Compound  System  Functional  Maximum harmonic vibrational wavenumber [cm-1]
[GeCl(OH)(H2O)2] in water  see-saw coordination, S = 0 state  B3LYP-D4/C-PCM with no outer waters  3825
[TiF4(OH)(H2O)]²⁻ in aqueous solution  octahedrally coordinated, doublet spin state  B3LYP-D4/C-PCM with no outer waters  3839
[Pt(C2H8N2)(OH)4] in water  octahedral, singlet, ligand bound by 2 amine N; ligand, in any protonation state: ethylenediamine  B3LYP-D4/C-PCM with no outer waters  3773
aqueous [CuF4(H2O)2]⁻ ion  octahedral structure, 2S + 1 = 3  B3LYP-D4/C-PCM with no outer waters  3798
[Rh(C3H4N2)(H2O)5]3+ cation in aqueous media  octahedral, singlet, ligand bound by 1 ring N, protonated at ring N; ligand, in any protonation state: imidazole  B3LYP-D4/C-PCM with no outer waters  3775
[Cu(C2H4NO2)(H2O)] in water  distorted T-shaped, singlet, ligand bound by 1 O on N and 1 carbonyl O, protonated at amide N; ligand, in any protonation state: acetohydroxamate  B3LYP-D4/C-PCM with no outer waters  3814
aqueous [MoO2(C2HO4)2(H2O)]  distorted octahedral, singlet, ligand bound by 3 carboxyl O, protonated at carboxyl O ×2; ligand, in any protonation state: oxalate  B3LYP-D4/C-PCM with no outer waters  3778
[TiO(C2H5NO2)2(H2O)3]²⁺(aq)  distorted octahedral, singlet, ligand bound by 2 carboxyl O, protonated at amine N ×2; ligand, in any protonation state: glycinate  B3LYP-D4/C-PCM with no outer waters  3819